Computed values

Cu2CdGeTe3S (Cm), (010) surface | DFT-r2SCAN (remark: on (010), next to Cu) | barrier to splitting adsorbed H2 in r2SCAN 0.74 eV | barrier to splitting gaseous H2 in r2SCAN 0.661 eV | transition-state energy for splitting H2 in r2SCAN 0.66 eV
(01-15) Hf2ZrN2 surface (R-3m, rhombohedral) | DFT-r2SCAN (remark: on (01−15), next to Hf) | barrier to splitting adsorbed H2 in r2SCAN 0.15 eV | energy of H2's fragments side by side in r2SCAN -1.19 eV | transition-state energy for splitting H2 in r2SCAN -0.03 eV
(131) Sc5O6 surface (C2/m, monoclinic) | DFT-r2SCAN (remark: on (131), next to Sc) | barrier to splitting adsorbed H2 in r2SCAN 0.02 eV | energy of H2's fragments side by side in r2SCAN -1.32 eV | transition-state energy for splitting H2 in r2SCAN -0.08 eV
AgCuZnSiTe4 (I-4), (110) surface | DFT-r2SCAN (remark: on (110), next to Cu and Zn) | barrier to splitting adsorbed H2 in r2SCAN 0.65 eV | barrier to splitting gaseous H2 in r2SCAN 0.495 eV | transition-state energy for splitting H2 in r2SCAN 0.50 eV
(111) CeIn3 surface (Pm-3m, cubic) | DFT-r2SCAN (remark: on (111), next to Ce and In) | barrier to splitting adsorbed H2 in r2SCAN 0.44 eV | barrier to splitting gaseous H2 in r2SCAN 0.001 eV | energy of H2's fragments side by side in r2SCAN -0.40 eV | transition-state energy for splitting H2 in r2SCAN 0.00 eV
(110) thortveitite-type cadmium pyrovanadate surface | DFT-r2SCAN (remark: on (110), next to Cd, O and V) | barrier to splitting adsorbed H2 in r2SCAN 0.70 eV | barrier to splitting gaseous H2 in r2SCAN 0.588 eV | transition-state energy for splitting H2 in r2SCAN 0.59 eV
(001) Y5CuTe4 surface (I4/m, tetragonal) | DFT-r2SCAN (remark: on (001), next to Cu and Y) | barrier to splitting adsorbed H2 in r2SCAN 0.29 eV | barrier to splitting gaseous H2 in r2SCAN 0.069 eV | energy of H2's fragments side by side in r2SCAN -0.70 eV | transition-state energy for splitting H2 in r2SCAN 0.07 eV
Zr4BN3 (Pm-3m), (100) surface | DFT-r2SCAN (remark: on the Zr2BN side of (100), next to B and Zr) | barrier to splitting adsorbed H2 in r2SCAN 0.53 eV | barrier to splitting gaseous H2 in r2SCAN 0.335 eV | energy of H2's fragments side by side in r2SCAN 0.13 eV | transition-state energy for splitting H2 in r2SCAN 0.34 eV
(001) CeTiGe surface (I4/mmm, tetragonal) | DFT-r2SCAN (remark: on (001), next to Ce and Ge) | barrier to splitting adsorbed H2 in r2SCAN 0.30 eV | transition-state energy for splitting H2 in r2SCAN -0.21 eV
V2GaN (P63/mmc), (10-10) surface | DFT-r2SCAN (remark: on (10−10), next to V) | barrier to splitting adsorbed H2 in r2SCAN 0.40 eV | barrier to splitting gaseous H2 in r2SCAN 0.084 eV | transition-state energy for splitting H2 in r2SCAN 0.08 eV
(001) BiSc2O2 surface (I4/mmm, tetragonal) | DFT-r2SCAN (remark: on (001), next to Bi and Sc) | barrier to splitting adsorbed H2 in r2SCAN 0.69 eV | barrier to splitting gaseous H2 in r2SCAN 0.59 eV | transition-state energy for splitting H2 in r2SCAN 0.59 eV
(103) Ta2NbC3 surface (Immm, orthorhombic) | DFT-r2SCAN (remark: on (103), next to C and Ta) | barrier to splitting adsorbed H2 in r2SCAN 0.63 eV | barrier to splitting gaseous H2 in r2SCAN 0.54 eV | energy of H2's fragments side by side in r2SCAN 0.31 eV | transition-state energy for splitting H2 in r2SCAN 0.54 eV
(010) Cu2ZnSiTe3S surface (Cm, monoclinic) | DFT-r2SCAN (remark: on (010), next to Cu) | barrier to splitting adsorbed H2 in r2SCAN 0.72 eV | barrier to splitting gaseous H2 in r2SCAN 0.639 eV | transition-state energy for splitting H2 in r2SCAN 0.64 eV
(110) β-copper pyroarsenate surface | DFT-r2SCAN (remark: on (110), next to Cu and O) | barrier to splitting adsorbed H2 in r2SCAN 0.68 eV | barrier to splitting gaseous H2 in r2SCAN 0.531 eV | energy of H2's fragments side by side in r2SCAN 0.24 eV | transition-state energy for splitting H2 in r2SCAN 0.53 eV
(221) Zr8N7 surface (C2/m, monoclinic) | DFT-r2SCAN (remark: on (221), next to Zr) | barrier to splitting adsorbed H2 in r2SCAN 0.41 eV | barrier to splitting gaseous H2 in r2SCAN 0.2 eV | energy of H2's fragments side by side in r2SCAN -1.19 eV | transition-state energy for splitting H2 in r2SCAN 0.20 eV
ScMoGe (P-62m), (11-21) surface | DFT-r2SCAN (remark: on the second side of (11−21), next to Mo and Sc) | barrier to splitting adsorbed H2 in r2SCAN 0.07 eV | energy of H2's fragments side by side in r2SCAN -0.86 eV
(201) Sc3TaN4 surface (Cmmm, orthorhombic) | DFT-r2SCAN (remark: on (201), next to N and Ta) | barrier to splitting adsorbed H2 in r2SCAN 0.69 eV | barrier to splitting gaseous H2 in r2SCAN 0.587 eV | energy of H2's fragments side by side in r2SCAN 0.17 eV | transition-state energy for splitting H2 in r2SCAN 0.59 eV
(013) CaLa3O4Se3 surface (Amm2, orthorhombic) | DFT-r2SCAN (remark: on the second side of (013), next to La and O) | barrier to splitting adsorbed H2 in r2SCAN 0.57 eV | barrier to splitting gaseous H2 in r2SCAN 0.504 eV | energy of H2's fragments side by side in r2SCAN 0.13 eV | transition-state energy for splitting H2 in r2SCAN 0.50 eV
(111) GdCu2O4 surface (C2/c, monoclinic) | DFT-r2SCAN (remark: on (111), next to Cu and O) | barrier to splitting adsorbed H2 in r2SCAN 0.44 eV | energy of H2's fragments side by side in r2SCAN -0.89 eV | transition-state energy for splitting H2 in r2SCAN -0.29 eV
(120) Sc20O19 surface (I4/m, tetragonal) | DFT-r2SCAN (remark: on (120), next to Sc) | barrier to splitting adsorbed H2 in r2SCAN 0.14 eV | energy of H2's fragments side by side in r2SCAN -1.30 eV | transition-state energy for splitting H2 in r2SCAN -0.08 eV
(111) CdIn5O8 surface (F-43m, cubic) | DFT-r2SCAN (remark: on the first side of (111), next to In and O) | barrier to splitting adsorbed H2 in r2SCAN 0.52 eV | barrier to splitting gaseous H2 in r2SCAN 0.4 eV | energy of H2's fragments side by side in r2SCAN -1.32 eV | transition-state energy for splitting H2 in r2SCAN 0.40 eV
(31-1) Ni3Cu4Zn surface (C2/m, monoclinic) | DFT-r2SCAN (remark: on (31−1), next to Ni) | barrier to splitting adsorbed H2 in r2SCAN 0.01 eV | transition-state energy for splitting H2 in r2SCAN -0.46 eV
(11-20) HgCdSeS surface (R3m, rhombohedral) | DFT-r2SCAN (remark: on (11−20), next to Cd and S) | barrier to splitting adsorbed H2 in r2SCAN 1.04 eV | barrier to splitting gaseous H2 in r2SCAN 0.977 eV | energy of H2's fragments side by side in r2SCAN 0.65 eV | transition-state energy for splitting H2 in r2SCAN 0.98 eV
tetragonal WSi2 (I4/mmm), (110) surface | DFT-r2SCAN (remark: on (110), next to W) | barrier to splitting adsorbed H2 in r2SCAN 0.08 eV | energy of H2's fragments side by side in r2SCAN -0.70 eV | transition-state energy for splitting H2 in r2SCAN -0.66 eV